crystal & symmetry & experiment & theory & result \\
\hline
ZrSnCl6 & P31c, trigonal & - & r2SCAN & crystallographic density D_x 2.82 g/cm³; energy above the convex hull of competing phases -7 meV atom⁻¹; cohesive energy per atom 3.84 eV atom⁻¹ \\
NaMnCrF6 & R3, rhombohedral & NaMnCrF6 (P321): density = 3.52 g/cm³ (single crystal) & PBE & crystallographic density D_x 3.27 g/cm³; cohesive energy per atom 4.37 eV atom⁻¹ \\
Cu2GaAlS4 & I-4, tetragonal & - & r²SCANh & calculated min. direct gap 2.50 eV; crystallographic density D_x 3.95 g/cm³; energy above the convex hull of competing phases 1 meV atom⁻¹ \\
Th3NiIr2Ga3 & P-62m, hexagonal & - & r2SCAN & crystallographic density D_x 12.34 g/cm³; energy above the convex hull of competing phases -9 meV atom⁻¹; cohesive energy per atom 5.91 eV atom⁻¹; N(E_F) 0.62 per eV per atom \\
Rb2MgCrF6 & P4/mmm, tetragonal & - & r²SCAN+U & crystallographic density D_x 4.22 g/cm³; energy above the convex hull of competing phases 38 meV atom⁻¹ \\
NdRu2BeGaGe & P4mm, tetragonal & - & PBE & crystallographic density D_x 8.11 g/cm³; N(E_F) 0.40 per eV per atom \\
LiMn2Zn2P3 & P3m1, trigonal & - & HSE06 & calculated min. direct gap 1.25 eV \\
VCrP & P4/nmm, tetragonal & - & PBE & mean atomic volume 12.3 A^3/atom \\
ZnAl2Se4 & Fd-3m & density = 4.84 g/cm³ (spinel, metastable high-pressure phase, X-ray density) & PBE & crystallographic density D_x 4.73 g/cm³; energy above the convex hull of competing phases 31 meV atom⁻¹; cohesive energy per atom 3.44 eV atom⁻¹ \\
BN & F-43m & formation enthalpy = -266.1 kJ/mol (cubic (c-BN), 298 K) & PBE & E_form -1.17 eV atom⁻¹ \\
CeTa2O6 & P-1, triclinic & - & PBE & E_form -2.94 eV atom⁻¹ \\
Ba2TiReO6 & R-3m & - & r2SCAN & total magnetic moment per atom 0.00 μB per atom \\
Cs2NaP & P63/mmc & - & r²SCAN+rVV10 & energy above the convex hull of competing phases 2 meV atom⁻¹ \\
Mn3Fe2O2F8 & P21, monoclinic & - & r²SCAN+U & E_form -2.60 eV atom⁻¹ \\
NaMgMoF6 & P42nm, tetragonal & - & r²SCAN+U & mean atomic volume 12.7 A^3/atom \\
PtBr2 & I41/a & - & HSE06 & calculated min. direct gap 2.58 eV \\
Mg4Ni3O5(OH)2F2 & P3m1, trigonal & - & r²SCAN+U & mean atomic volume 9.7 A^3/atom \\
Cs2KYI6 & Fm-3m & - & r2SCAN & crystallographic density D_x 3.76 g/cm³; energy above the convex hull of competing phases 26 meV atom⁻¹; cohesive energy per atom 3.11 eV atom⁻¹ \\
Tl2CaO2 & R-3m, rhombohedral & - & r2SCAN & total magnetic moment per atom 0.00 μB per atom \\
Pb2PtI6 & P21/c, monoclinic & - & HSE06 & calculated band gap 2.26 eV \\
LuAlO3 & Pnma, orthorhombic & - & HSE06 & calculated band gap 7.74 eV \\
Rb2ReF6 & Fm-3m, cubic & - & r2SCAN & E_form -2.75 eV atom⁻¹ \\
CoSbTe & Pmn21, orthorhombic & - & r2SCAN & E_form -0.18 eV atom⁻¹ \\
NaMoO2 & R-3m, rhombohedral & - & PBE & mean atomic volume 10.6 A^3/atom \\